Simulation summary

We ran r²SCAN on cubic Au7W (space group Fm-3m, cubic) and found that its density is 18.70 g/cm³, its mean distance to the nearest neighbour is 2.906 Å, its lattice constant a is 8.218 Å and its mean distance from the Au site to its 12 nearest neighbours is 2.906 Å.
We ran r²SCAN on ScP (space group P63/mmc) (started as wurtzite) and found that its density is 2.725 g/cm³, its mean distance to the nearest neighbour is 2.606 Å, its lattice constant a is 4.513 Å, its lattice constant c is 5.245 Å and its shortest distance from Sc to another atom is 2.606 Å. In experiments on ScP (Fm-3m), the density is 3.28 g/cm³ (X-ray).
When hexagonal HInNaSb (space group P63mc, hexagonal) is calculated with HSE, the density is 4.328 g/cm³, the mean distance to the nearest neighbour is 2.281 Å, the lattice constant a is 4.520 Å, the lattice constant c is 11.30 Å and the mean distance from the Sb site to its 3 nearest neighbours is 2.822 Å.
We ran r²SCAN on monoclinic MgSn2Te4Zn (space group P2/m, monoclinic) and found that its density is 6.078 g/cm³, its mean distance to the nearest neighbour is 3.003 Å, its lattice constant a is 7.497 Å, its lattice constant b is 4.313 Å, its lattice constant c is 7.509 Å and its β of the conventional cell is 109.5 °.
When orthorhombic CrN4TiV2 (space group Imma, orthorhombic) (Imma-ordered, unlike-pair fraction 46%) is calculated with GGA-PBEsol, the density is 6.169 g/cm³, the mean distance to the nearest neighbour is 2.048 Å, the lattice constant a is 5.795 Å, the lattice constant b is 5.823 Å and the lattice constant c is 8.225 Å.
When rhombohedral AsB2KO6 (space group R-3, rhombohedral) is calculated with HSE, the density is 3.314 g/cm³, the mean distance to the nearest neighbour is 1.557 Å, the lattice constant a is 4.686 Å, the lattice constant c is 18.31 Å and the mean distance from the As site to its 6 nearest neighbours is 1.823 Å.
When tetragonal NbO4V (space group P-4m2, tetragonal) is calculated with r²SCAN, the density is 5.750 g/cm³, the mean distance to the nearest neighbour is 1.974 Å, the lattice constant a is 3.438 Å, the lattice constant c is 5.079 Å and the mean distance from the V site to its 4 nearest neighbours is 1.992 Å.
When tetragonal AsCsMg4N2 (space group P4/mmm, tetragonal) is calculated with r²SCAN, the density is 3.450 g/cm³, the mean distance to the nearest neighbour is 2.400 Å, the lattice constant a is 4.007 Å, the lattice constant c is 9.984 Å and the mean distance from the Mg site to its 2 nearest neighbours is 2.121 Å.